First-principles data

| formula | space group | method | result |
|---|---|---|---|
| orthorhombic Al4Pd2YSr | Amm2 | r2SCAN | plasma energy ħω_p 3.92 eV; root mean square (RMS) electron velocity on the Fermi surface 4.96 ×10⁵ m/s; ρ·λ 17.2 ×10⁻¹⁶ Ω m²; minimum plasma frequency 3.38 eV; maximum Drude plasma frequency 4.69 eV; best-axis ρλ 12.5 ×10⁻¹⁶ Ω m² |
| monoclinic ThRb3Cl7 | Cm | r²SCAN+rVV10 | average QTAIM atomic volume of Rb 28.3 Å³; average QTAIM atomic volume of Th 19.8 Å³; average QTAIM atomic volume of Cl 34.5 Å³ |